First-principles data

| Compound | Case | Theory | Remark | Intrinsic-atomic-orbital (IAO) charge of Hf (ground state) [e] |
|---|---|---|---|---|
| HfO$_{2}$/SiO$_{2}$ gate stack on Si(110) | Hf atom (bonded to 6 O at 1.94 to 2.20 Å; 2.8 Å from the defect's centre; 3.1 Å into the amorphous HfO2 from the SiO2/HfO2 interface nearest the channel's lower face) at interstitial H (charge +1; 1.0 Å into the amorphous HfO2 from the SiO2/HfO2 interface nearest the channel's lower face) in a stack | HSE06 | one small model of the interface | 1.63 |
| amorphous HfO2 on amorphous SiO2 | Hf atom (bonded to 8 O at 2.07 to 2.54 Å; 1.5 Å into the amorphous HfO2 from the interface) in a stack | HSE06 | one small model of the interface | 1.62 |